Calculated properties

LAK on r2SCAN geometries run on am-InGaZnO4, O atom (bonded to 2 Ga and 1 Zn; 2.89 Å from the defect) at interstitial H (charge -1; as H on metal; nearest metals Zn at 1.7 Å, Zn at 1.8 Å, In at 2.2 Å, Zn at 2.5 Å and In at 3.2 Å) (remark: such values missed their lab check; a learned potential made the glass; usually not the lowest form at this charge) finished: quadrupole coupling C_Q of ¹⁷O = 3.45 MHz